formula, symmetry, theory, shear modulus (Hill average) [GPa], Young's modulus (Hill average) [GPa], elastic constant C11 [GPa], elastic constant C12 [GPa], elastic constant C13 [GPa], elastic constant C33 [GPa]
ordered W0.4Mo0.6N, "P-6m2, No. 187", MACE-MPA-0 (machine-learned potential), 203.7, 529.5, 698.0, 337.7, 248.1, 909.0